Calculated properties

compound, space group, system, functional, remark, magnetization M [μ_B/atom], experimental value
tetragonal CuMoFe2Pt4, "P4/mmm, no. 123", "+1.5% equibiaxial strain in (001), other strain components zero", DFT-HSE06, -, 1.0, -
rhombohedral CaMnF6, "R-3, no. 148", -, r²SCAN+SOC, -, 0.4, -
C15 ZrFe2, -, -, mBEEF, -, 1.1, saturation moment per atom = 1.07 μB (C15)
tetragonal CoNi5Ti, "I4mm, no. 107", -, OFR2, -, 0.6, -
monoclinic Fe2CoMn3, "P2/m, no. 10", -, HSE12s, -, 0.0, -
rhombohedral Ru3AlCo3, "R3m, no. 160", uniaxial [0001] strain of -1.2%, DFT-PBEsol, not the ground state, 0.5, -
monoclinic copper(II) sulfate (CuSO4), "C2/c, no. 15", -, WC, -, 0.2, -
monoclinic Fe3Rh2PtNi2, "Cm, no. 8", -, DFT-HSE06, -, 1.7, -
Mn3FeB3C, Pm, +2.4% biaxial strain in the (001) plane, AM05, -, 0.8, -
rhombohedral RhFeNi2O6, "R3, no. 146", "R3-type order, 75% pairs of dissimilar atoms", DFT-PBEsol, doubtful: two programs disagree under PBEsol, 0.2, -
cubic Mn3Ge, "Pm-3m, no. 221", ↑↑ spin arrangement, DFT-PBEsol, -, 1.3, "Mn3Ge (D0_22, I4/mmm): saturation moment per atom = 0.23 μB (298 K, composition Mn3.4Ge)"
monoclinic Mn3IrRhSe8, "Cm, no. 8", -, DFT-PBEsol, not the ground state, 0.8, -